crystal  symmetry  case  functional  remark  binding energy of interstitial B to the vacancy (positive if they attract, without zero-point energy) [eV]  binding energy of interstitial B to the vacancy (positive if they attract, with zero-point energy from r2SCAN) [eV]
Mo3Al  Pm-3n  B trapped at a vacancy of Mo, B next to 11 Mo and 1 Al, one Al atom moved from its own site to a site of Mo  PBEsol on rescaled r2SCAN geometries  not checked against measurements  3.33  3.41